Computed values

Formula & Space group & Case & Theory & Remark & Result \\
\hline
IGZO & P2/m, no. 10 & Se_O, Ga and Zn ordered in rows, charge +3, spin 1/2, on the O site with 1 Ga and 3 In at a mean 2.15 Å, about C1 symmetry, nucleus: In with 6 O at 2.15 to 2.27 Å, 3.2 Å from the atom with the most spin & HSE06 & this charge is never the stable one & quadrupole coupling eQVzz/h of ¹¹⁵In 196 MHz; field-gradient asymmetry η 0.37; net spin on the atom (in its Voronoi cell) -0.003 electrons; net s spin on the atom (in its PAW sphere) -0.002 electrons; net p spin on the atom (in its PAW sphere) -0.002 electrons \\
c-indium oxide & - & N_i, charge 0, spin 1/2, about C1 symmetry, nucleus: In with 5 O at 2.12 to 2.24 Å and 1 N at 2.16 Å, 2.16 Å from the atom with the most spin & r2SCAN on HSE06 geometries & - & quadrupole coupling eQVzz/h of ¹¹⁵In -194 MHz; net spin on the atom (in its Voronoi cell) 0.005 electrons \\